Computed values

Q: What does r²SCAN+rVV10 give for the reaction AsH3(g) → AsH2* + H* (dissociative adsorption; AsH2 goes to the Si atom and H to the Ge atom) at two bonded surface atoms (bare Si and bare Ge) on otherwise H-covered Si(110) (1.25 nm² cell)?
A: The TS distance between the As and Si atoms that become bonded is 2.38 Å, the TS distance between the H and Ge atoms that become bonded is 2.05 Å, the transition-state interatomic distance of the As–H bond broken in the reaction is 1.69 Å and the lower bound on the imaginary frequency of the transition state is 835 cm⁻¹.

Q: What does r²SCAN+rVV10 give for the reaction AsH3(g) → AsH2* + H* (dissociative adsorption) at the two atoms of one dimer (bare Si and bare Si) on Si0.75Ge0.25 (001) surface, 2×1 reconstruction, no adsorbates (2.41 nm² surface cell) (remark: one random arrangement of the alloy)?
A: The TS distance between the As and Si atoms that become bonded is 2.41 Å, the TS distance between the H and Si atoms that become bonded is 2.15 Å, the transition-state interatomic distance of the As–H bond broken in the reaction is 1.63 Å and the lower bound on the imaginary frequency of the transition state is 838 cm⁻¹.

Q: What does r²SCAN+rVV10 give for the reaction AsH3(g) → AsH2* + H* (dissociative adsorption; AsH2 goes to the Si atom and H to the C atom) at the two atoms of one dimer (bare Si and bare C) on adsorbate-free Si(001)-(2×1) (2.36 nm² surface cell)?
A: The TS distance between the As and Si atoms that become bonded is 2.42 Å, the TS distance between the H and C atoms that become bonded is 1.88 Å, the transition-state interatomic distance of the As–H bond broken in the reaction is 1.60 Å and the lower bound on the imaginary frequency of the transition state is 1022 cm⁻¹.

Q: What does r²SCAN+rVV10 give for the reaction AsH3(g) → AsH2* + H* (dissociative adsorption) at the two atoms of one dimer (bare Si and bare Si) on clean silicon (001) 2×1 surface under an equibiaxial in-plane strain of +1.5% (2.44 nm² surface cell)?
A: The TS distance between the As and Si atoms that become bonded is 2.40 Å, the TS distance between the H and Si atoms that become bonded is 2.15 Å, the transition-state interatomic distance of the As–H bond broken in the reaction is 1.63 Å and the lower bound on the imaginary frequency of the transition state is 848 cm⁻¹.